First-principles data

monoclinic Ti5C2N3 [C2/m], neutral vacant N site (Va_N) (site 2 of 2), 30-atom cell, from the pure elements by DFT (PBEsol) -> defect formation enthalpy ΔHf 2.78 eV
GeSb2SeTe3, neutral Ge vacancy in a sheet, 28-atom cell, from the pure elements by PET-OMat-S (machine-learned potential) -> defect formation enthalpy ΔHf 0.95 eV
monoclinic YSc5N6 [P2/m], neutral vacant N site (Va_N) (site 3 of 4), 24-atom cell, from the pure elements by PET-MAD-S 1.6 (machine-learned potential) -> defect formation enthalpy ΔHf 4.39 eV
tetragonal AgGa2 [P4/mmm], neutral vacant Ag site (Va_Ag), 24-atom cell, Ga-rich by DFT (PBE) -> defect formation enthalpy ΔHf 0.28 eV
orthorhombic In2Al2P3As [Amm2], neutral In on the Al site (In_Al) (next to 4 P), 32-atom cell, from the pure elements by r2SCAN+D3(BJ)-ATM -> defect formation enthalpy ΔHf 0.62 eV
trigonal Si3CGe2 [P3m1], neutral vacant C site (Va_C), 24-atom cell, from the pure elements by DFT (PBE) (remark: doubtful: it includes the strain energy of another functional's geometry) -> defect formation enthalpy ΔHf -1.30 eV
cubic KAgGeF6 [F-43m], neutral vacant K site (Va_K), 36-atom cell, from the pure elements by PBEsol+D3(BJ) (remark: doubtful: it includes the strain energy of another functional's geometry) -> defect formation enthalpy ΔHf 5.45 eV
hexagonal GeO2, neutral vacant Ge site (Va_Ge), 27-atom cell, Ge-rich by DFT (PBEsol) -> defect formation enthalpy ΔHf 12.02 eV